formula; symmetry; case; functional; result
TaNbNiSi₂; Cm, No. 8; -; DFT-PBEsol; "D(E) averaged from about 0.4 eV below to about 0.4 eV above E_F 0.319 states/eV per atom; G_VRH 136.7 GPa; E_Hill 340.6 GPa; enthalpy of mixing ΔH_mix from the Immm end members Nb₂NiSi₂ and Ta₂NiSi₂ -1.849 meV per atom; polycrystalline Poisson's ratio ν (Hill average) 0.246; longitudinal acoustic velocity (polycrystalline average) 6.608 km/s"
RuRh₂; P3̄m1, No. 164; neutral H interstitial, 27-atom supercell; DFT-HSE06; D(E) averaged from about 0.4 eV below to about 0.4 eV above E_F 0.804 states/eV per atom